Calculated properties

## β-Si$_3$N$_4$ (0001) with surface densities of 6.0 nm⁻² for NH$_2$ and 6.0 nm⁻² for NH, O atom (in C5MoO5; bonded to C; 5.4 Å above the adsorbate-free surface's top heavy atom) of the adsorbed product of the step Mo(CO)6 → Mo(CO)5* + CO, coverage 0.67 per nm²
HSE06 ΔSCF on r2SCAN+rVV10 geometries results
remark: its lab check passed, but had no case like this; the product may have lower forms
binding energy E$_b$ of the oxygen 1s level with respect to the vacuum level of the surface without adsorbates (calibrated to one measured line): 536.61 eV

## silanol-terminated SiO$_2$ (α-cristobalite, (101) face) with 4.9 single ≡Si–OH sites per nm², surface O atom (bonded to Si, and to Si of the adsorbate; level with the adsorbate-free surface's top heavy atom) beside the adsorbed product of the step O-SiMe2(NMe2)* + H → O-SiMe(NMe2)(CH2)* + H2 (earlier: SiMe2(NMe2)2 binds at O-H and loses NMe2 as HNMe2), coverage 0.61 per nm²
HSE06 ΔSCF on r2SCAN+rVV10 geometries results
remark: its lab check passed, but had no case like this; the product may have lower forms
binding energy E$_b$ of the oxygen 1s level with respect to the vacuum level of the surface without adsorbates (calibrated to one measured line): 537.69 eV
oxygen 1s core-electron binding energy shift (ΔCEBE) from the same level in the substrate: -0.27 eV

## W(001)/orthorhombic Hf$_{0.5}$Zr$_{0.5}$O$_2$/W(001) stack with 6.0 extra O atoms per nm², O atom (bonded to 2 Hf at 2.06 to 2.18 Å and 1 W at 2.09 Å; 2.0 Å from the defect's centre; 2.1 Å into the orthorhombic Hf0.5Zr0.5O2 from the electrode's outer plane that the polarization points away from) at an O vacancy (3.9 Å into the orthorhombic Hf0.5Zr0.5O2 from the electrode's outer plane that the polarization points away from) in a stack
PBEsol ΔSCF on r2SCAN geometries results
remark: atoms' shifts narrowly missed their lab check; one small model of the interface; the stack has a lower, rebuilt form; includes a wider rearrangement of the stack; the oxide's binding energies are probably too high
Fermi-level-referenced O 1s binding energy (calibrated with one measured line): 530.24 eV

## Ir(111)-(2×2) with 0.25 ML of O in fcc sites, surface O atom (bonded to Ir, and to Ta of the adsorbate; 0.7 Å above the adsorbate-free surface's top heavy atom) beside intact adsorbed TaCl5, coverage 0.98 per nm²
PBEsol ΔSCF on r2SCAN+rVV10 geometries results
remark: its lab check passed, but had no case like this; at best metastable, as a reacted form is lower; a bond of the surface opens
O 1s XPS peak position on a Fermi-referenced binding-energy scale calibrated with one measured line: 530.00 eV

## a-Al$_2$O$_3$ (7.2 OH/nm²), surface O atom (bonded to H, and to Si of the adsorbate; donating an H bond to O; 1.1 Å below the adsorbate-free surface's top heavy atom) beside reacted SiHCl3 (split into Cl2H2OSi (with OH from the slab, with no bond to the surface) and Cl (on Al)), coverage 0.90 per nm²
HSE06 ΔSCF on r2SCAN+rVV10 geometries results
remark: its lab check passed, but had no case like this; one small patch, and a learned potential made the glass; the surface is metastable, as it has a lower form; other products may be lower
binding energy E$_b$ of the oxygen 1s level with respect to the vacuum level of the surface without adsorbates (calibrated to one measured line): 537.64 eV
oxygen 1s core-electron binding energy shift (ΔCEBE) from the same level in the substrate: 1.65 eV

## bare monoclinic ZrO2(-111), O atom (bonded to C, and to Zr of the surface) of intact adsorbed HCOOH, coverage 0.75 per nm²
PBEsol ΔSCF on r2SCAN+rVV10 geometries results
remark: its lab check passed, but had no case like this; at best metastable, as a reacted form is lower
binding energy E$_b$ of the oxygen 1s level with respect to the vacuum level of the surface without adsorbates (calibrated to one measured line): 536.52 eV
oxygen 1s core-electron binding energy shift (ΔCEBE) from the same level in the substrate: 1.18 eV

## a-InGaZnO$_4$ (6.9 OH/nm²), surface O atom (bonded to Ga and In, and to Al of the adsorbate; 0.4 Å below the adsorbate-free surface's top heavy atom; one of 2 alike) beside the adsorbed product of the step O-H* + O-AlMe2* → (O)2AlMe* + CH4 (earlier: AlMe3 monomer binds at O-H and loses Me as CH4), coverage 0.86 per nm²
PBEsol ΔSCF on r2SCAN+rVV10 geometries results
remark: its lab check passed, but had no case like this; one small patch, and a learned potential made the glass; the surface is metastable, as it has a lower form; the product may have lower forms
binding energy E$_b$ of the oxygen 1s level with respect to the vacuum level of the surface without adsorbates (calibrated to one measured line): 535.47 eV
oxygen 1s core-electron binding energy shift (ΔCEBE) from the same level in the substrate: 0.83 eV

## hydroxylated ($\bar{1}$11) face of monoclinic-phase HfO$_2$ bearing 2.3 terminal and 2.3 bridging OH groups per square nanometer, surface O atom (bonded to H and 2 Hf; 0.3 Å below the adsorbate-free surface's top heavy atom) beside intact adsorbed NMe3, coverage 0.76 per nm²
PBEsol ΔSCF on r2SCAN+rVV10 geometries results
remark: its lab check passed, but had no case like this
binding energy E$_b$ of the oxygen 1s level with respect to the vacuum level of the surface without adsorbates (calibrated to one measured line): 536.40 eV
oxygen 1s core-electron binding energy shift (ΔCEBE) from the same level in the substrate: 1.06 eV

## pristine AlN(10$\bar{1}$0), O atom (bonded to H and C, and to Al of the surface) of intact adsorbed MeOH, coverage 1.08 per nm²
PBEsol ΔSCF on r2SCAN+rVV10 geometries results
remark: its lab check passed, but had no case like this; at best metastable, as a reacted form is lower
binding energy E$_b$ of the oxygen 1s level with respect to the vacuum level of the surface without adsorbates (calibrated to one measured line): 539.85 eV

## Si(100)-p(2×2) (clean, buckled dimers), O atom (in Cl2OW; bonded to W, and to Si of the surface) of reacted WOCl4 (split into Cl2OW (on Si) and 2 × Cl (on Si)), coverage 0.85 per nm²
PBEsol ΔSCF on r2SCAN+rVV10 geometries results
remark: its lab check passed, but had no case like this; other products may be lower; less sure, as electrons probably drifted into a level that the hole pulls down
binding energy E$_b$ of the oxygen 1s level with respect to the vacuum level of the surface without adsorbates (calibrated to one measured line): 536.73 eV

## uncovered (0001) face of ruthenium, O atom (in C4O4W; bonded to C, and to Ru of the surface; one of 2 alike) of the adsorbed product of the step W(CO)5* → W(CO)4* + CO* (earlier: W(CO)6 dissociates at its bond to CO), coverage 0.99 per nm²
PBEsol ΔSCF on r2SCAN+rVV10 geometries results
remark: its lab check passed, but had no case like this; the product may have lower forms
O 1s XPS peak position on a Fermi-referenced binding-energy scale calibrated with one measured line: 531.13 eV

## amorphous HfO$_2$ layer between (001)-oriented TiN electrodes with an additional 5.2 oxygen atoms per square nanometre, added O atom (bonded to 5 Ti at 2.08 to 2.20 Å; 2.3 Å into the electrode from the electrode's outer plane) at interstitial O (2.3 Å into the electrode from the electrode's outer plane) in a stack
LAK ΔSCF on r2SCAN geometries results
remark: atoms' shifts narrowly missed their lab check; one small model of the interface; the stack has a lower, rebuilt form; includes a wider rearrangement of the stack
Fermi-level-referenced O 1s binding energy (calibrated with one measured line): 530.90 eV

## pristine RuAl(110), O atom (in C10H9Co2O4; bonded to C, and to Ru of the surface) of reacted dicobalt hexacarbonyl tert-butylacetylene (split into C10H9Co2O4 (on Al and Ru), 2 × CO (on Ru) and H (on Ru)), coverage 1.00 per nm²
PBEsol ΔSCF on r2SCAN+rVV10 geometries results
remark: its lab check passed, but had no case like this; other products may be lower
O 1s XPS peak position on a Fermi-referenced binding-energy scale calibrated with one measured line: 531.10 eV

## gaseous formic acid (HCOOH), O atom (bonded to C), isolated molecule
HSE06 ΔSCF on r2SCAN+rVV10 geometries results
binding energy E$_b$ of the oxygen 1s level with respect to the vacuum level on a scale anchored to one measured peak: 538.87 eV
O 1s XPS peak shift in binding energy, referenced to O with 2 bonded H neighbours in H$_2$O vapour: -1.03 eV

## pristine MgO(100), O atom (bonded to C, and to Mg of the surface; O-C 1.16 Å, O-surface Mg 2.35 Å; one of 2 alike) of intact adsorbed W(CO)6, coverage 0.71 per nm²
PBEsol ΔSCF on r2SCAN+rVV10 geometries results
remark: its lab check passed, but had no case like this
binding energy E$_b$ of the oxygen 1s level with respect to the vacuum level of the surface without adsorbates (calibrated to one measured line): 537.42 eV
oxygen 1s core-electron binding energy shift (ΔCEBE) from the same level in the substrate: 3.38 eV

## uncovered (110) face of tungsten, O atom (in CO; bonded to C) of reacted tricarbonyl(2,3-dimethylbutadiene)ruthenium (split into C8H10O2Ru (on W) and CO (on W)), coverage 0.88 per nm²
PBEsol ΔSCF on r2SCAN+rVV10 geometries results
remark: its lab check passed, but had no case like this; other products may be lower
O 1s XPS peak position on a Fermi-referenced binding-energy scale calibrated with one measured line: 531.10 eV

## amorphous HfO$_2$ layer between (001)-oriented TaN electrodes with an additional 4.8 oxygen atoms per square nanometre, O atom (bonded to 3 Hf at 2.09 to 2.33 Å and 1 Ta at 2.10 Å; 2.0 Å into the amorphous HfO2 from the electrode's outer plane) in a stack
LAK ΔSCF on r2SCAN geometries results
remark: atoms' shifts narrowly missed their lab check; one small model of the interface; the stack has a lower, rebuilt form; the oxide's binding energies are probably too high
Fermi-level-referenced O 1s binding energy (calibrated with one measured line): 531.07 eV

## hydroxylated anatase TiO2(001), with 4.7 terminal OH per nm², surface O atom (bonded to Ti; accepting an H bond from N, accepting an H bond from O; 0.2 Å below the adsorbate-free surface's top heavy atom) beside reacted SiMe2(NMe2)2 (turned into C6H19N2Si (with H from the slab, with no bond to the surface)), coverage 0.78 per nm²
r2SCAN ΔSCF on r2SCAN+rVV10 geometries results
remark: its lab check passed, but had no case like this; the real surface's full reconstruction is left out; other products may be lower
binding energy E$_b$ of the oxygen 1s level with respect to the vacuum level of the surface without adsorbates (calibrated to one measured line): 535.24 eV
oxygen 1s core-electron binding energy shift (ΔCEBE) from the same level in the substrate: -0.41 eV
initial-state component of the O 1s binding energy shift with respect to the substrate line: -0.73 eV
O 1s final-state shift vs. the substrate line: 0.32 eV